- NiTe2 (nickel ditelluride) (space group Pa-3), wavelength: 250, thickness: 10: r2SCAN reflectance (250 nm) 42 %, negative of the ratio of the real to the imaginary part of the permittivity at 250 nm 0.25, lightness in CIE L*a*b* colour space 77, redness (a*) -2, CIE 1976 colour parameter b* 1, chroma √(a*² + b*²) 2
- zinc-blende InSb (space group F-43m), wavelength: 250, thickness: 10: PBEsol reflectance (250 nm) 61 %, negative of the ratio of the real to the imaginary part of the permittivity at 250 nm 0.85, lightness in CIE L*a*b* colour space 70, redness (a*) 4, CIE 1976 colour parameter b* 0.00, chroma √(a*² + b*²) 4